{"formula": "3C-silicon carbide", "case": "substitutional gold impurity at the silicon site (Au_Si), 3C polytype, charge 0, spin 3/2, about Td symmetry, nucleus: Au with 4 C at 2.12 to 2.13 Å, part of the defect and with the most spin", "xc": "DD-PBE0 on HSE06 geometries", "remark": "transition-metal guests' couplings missed their lab check; the orbital term is left out, and may be large", "isotropic ¹⁹⁷Au hyperfine coupling a [MHz]": -64.3, "axial ¹⁹⁷Au hyperfine coupling b (A∥ = a + 2b) [MHz]": 0.00}
{"formula": "GaN (gallium nitride)", "case": "substitutional gold impurity at the gallium site (Au_Ga), charge +1, spin 3/2, about C3v symmetry, nucleus: Au with 4 N at 2.12 Å, part of the defect and with the most spin", "xc": "DD-PBE0 on HSE06 geometries", "remark": "transition-metal guests' couplings missed their lab check; the orbital term is left out, and may be large", "isotropic ¹⁹⁷Au hyperfine coupling a [MHz]": -125, "axial ¹⁹⁷Au hyperfine coupling b (A∥ = a + 2b) [MHz]": 0.39}
{"formula": "diamond cubic Si", "sg": "Fd-3m", "case": "Au on Si's site next to interstitial Li, charge 0, spin 1, about C3v symmetry, nucleus: Au with 4 Si at 2.36 to 2.45 Å and 1 Li at 2.48 Å, part of the defect and with the most spin", "xc": "HSE", "remark": "transition-metal guests' couplings missed their lab check; the ground state is unsure; the orbital term is left out, and may be large", "isotropic ¹⁹⁷Au hyperfine coupling a [MHz]": -32.6, "axial ¹⁹⁷Au hyperfine coupling b (A∥ = a + 2b) [MHz]": -8.48}